r2SCAN ΔSCF on r2SCAN+rVV10 geometries predicts that a surface Si atom (bonded to 3 Si, and to C of the adsorbate; 0.2 Å above the adsorbate-free surface's top heavy atom) beside reacted GaMe3 (split into C2H6Ga (on Si) and CH3 (on Si)) on bare silicon (111) in the adatom and rest-atom (2×2) reconstruction (coverage 0.65 per nm²) (remark: its lab check passed, but had no case like this; the real surface's full reconstruction is left out; other products may be lower) has a BE(Si 2p3/2) relative to E_vac of the surface prior to adsorption (single-line experimental calibration) of 104.63 eV, a XPS chemical shift of Si 2p3/2 from the substrate component of 0.55 eV, a Si 2p3/2 initial-state shift vs. the substrate line of 0.53 eV and a core-hole screening contribution to the Si 2p3/2 BE shift relative to the substrate signal of 0.02 eV.
PBEsol ΔSCF on r2SCAN+rVV10 geometries predicts that a surface Si atom (bonded to 4 N; 0.3 Å below the adsorbate-free surface's top heavy atom) beside reacted MoF6 (split into F3Mo (on N) and 3 × F (on Si)) on pristine β-Si3N4(0001) (coverage 0.67 per nm²) (remark: its lab check passed, but had no case like this; the surface is metastable, as it has a lower form; other products may be lower) has a BE(Si 2p3/2) relative to E_vac of the surface prior to adsorption (single-line experimental calibration) of 107.29 eV and a XPS chemical shift of Si 2p3/2 from the substrate component of 0.57 eV.